First-principles data

| crystal | system | theory | remark | nuclear quadrupole interaction constant C_Q(¹¹⁵In) [MHz] |
|---|---|---|---|---|
| a-InZnO (In:Zn = 1:1) | In atom (bonded to 6 O at 2.13 to 2.37 Å), quenched sample no. 3, free of defects | HSE06 on r2SCAN geometries | such values missed their lab check, which had only other elements; a learned potential made the glass | 232 |
| amorphous InGaZnO4 (cooled at 270 K/ps) | In atom (bonded to 6 O; 3.99 Å from the defect) at an O vacancy holding one H (charge +1; as H on metal; the missing O was bonded to 1 In, 1 Ga and 2 Zn; nearest metals Zn at 1.6 Å, In at 2.2 Å, Zn at 2.6 Å, Ga at 3.1 Å and In at 3.4 Å) | LAK on r2SCAN geometries | such values missed their lab check, which had only other elements; a learned potential made the glass; includes a lasting rearrangement of the glass | 231 |